First-principles data

Compound	System	Method	Remark	Isotropic hf interaction constant a of ⁶⁹Ga [MHz]	b(⁶⁹Ga) (axial hf term, A∥ = a + 2b) [MHz]
GaN	osmium-on-gallium substitution, charge +3, spin 1, about C3v symmetry, nucleus: Ga with 4 N at 1.91 to 2.09 Å, 3.24 Å from the atom with the most spin, mean of 3 alike	DD-PBE0 on HSE06 geometries	the isotropic part lacks core polarization	21.8	4.13